crystal & system & functional & remark & result \\
\hline
amorphous SiO2 surface with an OH density of 4.1 nm⁻² & reaction Mo(MeCp)(CO)2(NO) → Mo(MeCp)(CO)(NO)* + CO (Mo(MeCp)(CO)2(NO) = dicarbonyl(methylcyclopentadienyl)(nitrosyl)molybdenum) at a full inhibitor layer of bis(dimethylamino)dimethylsilane (bound by SiMe2(NMe2)2 + H* → SiC4H12N* + C2H7N; 2.1 per nm²), 1.45 nm² cell, gas at 10 Pa & transition-state theory on ωB97M-V//r2SCAN+rVV10 & not checked against measurements; an unconfirmed saddle; one patch of a glass that a learned potential made; the slab has a lower form; with estimated vibrations & log10 of the rate constant of the reaction from the adsorbed state in s⁻¹ (250 °C) -5.1 \\
amorphous HfO2 surface with an OH density of 6.7 nm⁻² & reaction [C2H4S2]H* + Hf(NMe2)4 → [C2H4S2]Hf(NMe2)3* + HNMe2 (Hf(NMe2)4 = tetrakis(dimethylamido)hafnium) at a full inhibitor layer of 1,2-ethanedithiol (bound by ethanedithiol + OH* → C2H5S2* + H2O; 3.3 per nm²), less one molecule per cell,, 1.19 nm² cell, gas at 10 Pa & transition-state theory on rev-vdW-DF2//r2SCAN+rVV10 & not checked against measurements; one patch of a glass that a learned potential made; with estimated vibrations & log10 of the net rate per site in s⁻¹, ignoring competing reactions (150 °C) -2.0; log10 of the net rate per site in s⁻¹, ignoring competing reactions (250 °C) -3.1; log10 of the net rate per site in s⁻¹, ignoring competing reactions (350 °C) -3.8 \\
clean Cu(111) surface & reaction TiBr4 → TiBr3* + Br* at a full inhibitor layer of aniline (bound by aniline → C6H6N* + ½ H2; 5.4 per nm²), less one molecule per cell,, 1.48 nm² cell, gas at 10 Pa & transition-state theory on optB88-vdW//r2SCAN+rVV10 & not checked against measurements; an inhibitor lifts off the surface, over an unknown barrier; from a constrained structure, not a true saddle; includes a rearrangement of the surface; the inhibitors move aside, over an unknown barrier; the product can fall back, so it assumes a further step that takes 1 s; the top may be a constrained point on the way into the layer; with estimated vibrations & log10 of the net rate per site in s⁻¹, ignoring competing reactions (250 °C) -11.3; log10 of the net rate per site in s⁻¹, ignoring competing reactions (400 °C) -11.6; log10 of the net rate per site in s⁻¹, ignoring competing reactions (550 °C) -11.7 \\
bare TiN(100) & Mo(CO)6 adsorbed on a full inhibitor layer of trichloro(propyl)silane (bound by Si(nPr)Cl3 → SiC3H7Cl2* + Cl*; 1.7 per nm²), 1.78 nm² cell & r2SCAN+rVV10 & - & shortest distance from the molecule's O to the surface's Ti 2.34 Å; height of the precursor's Mo above the undisturbed layer's top heavy atom 0.1 Å; net Bader charge of the adsorbed molecule -0.09 e \\